First-principles data

Ga9CoCe2Ge2 [P4/nmm, no. 129] was studied in DFT (r2SCAN), where its states at the Fermi level per eV per atom of its element (Ge 4p) equals 0.17.

Within r²SCAN+rVV10, Bi2HfCa [R-3m, no. 166] is found to have a states at the Fermi level per eV per atom of its element (Ca 3d) of 0.12, a states at the Fermi level per eV per atom of its element (Hf 5d) of 0.37, a states at the Fermi level per eV per atom of its element (Bi 6s) of 0.002 and a states at the Fermi level per eV per atom of its element (Bi 6p) of 0.12.